With PBE+U, we obtain for KNiPO4 (Pna21) a net moment of 0.00 μB/atom. Calculations on YGaAl4N6 (Cm) with GGA-PBE yield a computed smallest direct gap of 3.063 eV. With PBE+D3, we obtain for epsilon-Bi2O3 (Pccn) (+0.5% biaxial strain in the (100) plane) an energy relative to the unstrained cell of 0.255 meV/atom and a mean in-plane stress, positive in tension of 0.389 GPa. Calculations on NbAlN2 (P-3m1) (+1.2% biaxial strain in the (0001) plane) with MACE-MPA-0 (machine-learned potential) (remark: without LO-TO splitting) yield a top optical phonon of 633 cm-1. Calculations on ordered Hf0.5Zr0.5S2 (P-3m1) with HSE yield a computed band gap of 1.52 eV. With revPBE, we obtain for zincblende GaN (F-43m) a computed band gap of 1.77 eV. In the lab, GaN (F-43m) shows a band gap of 3.3 eV (zincblende, direct). Calculations on NaCl-type TlBr with PBEsol0 yield a computed band gap of 3.12 eV. Experimentally, TlBr (CsCl type, Pm-3m) has a band gap of 2.7 eV (approximate). With PET-OMAD-S (machine-learned potential), we obtain for TaNb2N3 (C2/m) (at 5 GPa) a volume of 10.3 Å³/atom.